Computed values

formula & symmetry & case & method & electron affinity (EA) [eV] \\
\hline
Rb2HgO2 & I4/mmm & (001) surface, ending in Rb over O, from the bulk band edges & HSE06 & 0.26 \\
triclinic CaLaFeSbO6 & No. 1 & (100) surface, outermost layer 2 O, subsurface O, from the bulk band edges & r2SCAN+U & 2.35 \\
skutterudite iridium triarsenide & - & (310) surface, outermost layer As, subsurface 2 As and 2 As, from the bulk band edges & r2SCAN & 4.10 \\
triclinic K6Pb2O5 & No. 2 & (12-2) surface, outermost layer O, subsurface K6Pb2O4, from the bulk band edges & HSE06 & 0.60 \\